A hydrogen interstitial defect in tetragonal Zn2CdMgSe4 [I-42m] was studied in the study of a defect (r²SCAN+rVV10, against HSE06's band edges), where its ΔHf of the defect at EF = E_VBM + Eg/2 in its most favorable growth limit equals 1.79 eV. BiIn4Te3 [I4/mmm] was studied in r²SCAN+rVV10, where its formation energy equals -0.3 eV per atom. monoclinic FeCa2SbO6 [P2_1/c] was studied in r²SCAN+U, where its calculated density equals 5.03 g/cm^3 and its energy relative to competing phases equals -19 meV atom⁻¹. Ba2SiSe4 [P21/m] was studied in r²SCAN+rVV10, where its calculated density equals 4.88 g/cm^3, its energy relative to competing phases equals -82 meV atom⁻¹ and its E_coh equals 4.58 eV per atom. In the lab, it shows a density of 4.9 g/cm³ (monoclinic, calculated from X-ray cell).